When MgAg2Zn (space group P4/mmm) is calculated with RPA@r²SCAN, the formation energy is -0.12 eV per atom.
When SnIn$_2$MgO$_6$ (space group P$\bar{3}$m1) is calculated with evGW0@r²SCAN, the calculated band gap is 1.79 eV.
We ran PET-OMat-S (machine-learned potential) on SnAlPd (space group R3m) and found that its formation energy is -0.31 eV per atom.
When Sn2CdS3 (space group Cmmm) (Cmmm order) is calculated with r²SCAN, the density of states within about 0.4 eV of the Fermi energy is 0.115 states/eV per atom and the total energy with respect to the I4/mmm-ordered phase is 17.98 meV/atom.
When HgLiCsTe$_2$ (space group I$\bar{4}$m2) is calculated with MS0, the hole effective mass (harmonic mean over directions) is 0.360 m₀.
We ran GLLB-SC on BeHg3S4 (space group P-43m) and found that its hole effective mass (harmonic mean over directions) is 0.946 m₀.
When ordered AgAl$_{0.5}$Ga$_{0.5}$STe (space group C2) is calculated with PET-MAD-S 1.6 (machine-learned potential), the V/N is 25.6 A^3/atom.
We ran HSE06 on GaHg$_5$Mn$_2$ (space group Pbam) (remark: not the ground state) and found that its calculated band gap is 0.00 eV.